Simulation summary

According to GGA-PBEsol, La<sub>2</sub>TeSeH<sub>2</sub> [P-6m2] has a bulk modulus K of 73 GPa.
At the GGA-PBEsol level, LaYSe<sub>4</sub> [C2/m] shows a bulk modulus K of 60 GPa.
At the GGA-PBEsol level, Rb<sub>2</sub>Au<sub>6</sub>Se<sub>3</sub>S [Cm] shows a bulk modulus K of 15 GPa.
According to GGA-PBEsol, CdHg<sub>3</sub>Zn<sub>2</sub>Se<sub>6</sub> [P1] (remark: doubtful: differences from other cells or methods may come from unequal k-meshes, smearings or other settings) has a bulk modulus K of 55 GPa.
According to GGA-PBEsol, Ag<sub>2</sub>LuBiTe<sub>4</sub> [P2/m] has a bulk modulus K of 59 GPa.
According to GGA-PBEsol, LuRuZn<sub>2</sub> [I4/mmm] has a bulk modulus K of 130 GPa.
At the r²SCAN level, RuCuAl2 [Fm-3m] shows a bulk modulus K of 179 GPa.
At the Stillinger-Weber (force field) level, Zn<sub>3</sub>CdSTe<sub>3</sub> [Cm] shows a bulk modulus K of 65 GPa.
According to GGA-PBEsol, RbAlSi [P6<sub>3</sub>/mmc] has a bulk modulus K of 34 GPa.
According to SevenNet-0 (machine-learned potential), In<sub>3</sub>AlSb<sub>2</sub>As<sub>2</sub> [C2] has a bulk modulus K of 45 GPa.
According to SevenNet-0 (machine-learned potential), V<sub>2</sub>CSn [R-3m] has a bulk modulus K of 174 GPa.
At the HSE06+D3(BJ) level, AsSeCl [P21/m] shows a bulk modulus K of 26 GPa.